DFT results

[r²SCAN on HSE06 geometries] 4H-carborundum, O–O defect pair (O_i–O_i), 4H polytype, charge -1, spin 1/2, about C1 symmetry, nucleus: C with 4 Si at 1.87 to 1.92 Å, 4.56 Å from the atom with the most spin (remark: this charge is never the stable one; in a test radical the isotropic part was over 25% off the all-electron value): isotropic ¹³C hyperfine coupling a = 24.5 MHz, axial ¹³C hyperfine coupling b (A∥ = a + 2b) = 6.96 MHz